DFT results

crystal	symmetry	system	theory	calculated E<sub>g</sub>^dir [eV]
AgC<sub>6</sub>F<sub>5</sub> ((pentafluorophenyl)silver(I))	Cmcm	-	PBE0	5.425
Mo<sub>3</sub>Se<sub>2</sub>S<sub>2</sub>Te<sub>2</sub>	Cm	at 4.5 GPa	LDA	0.893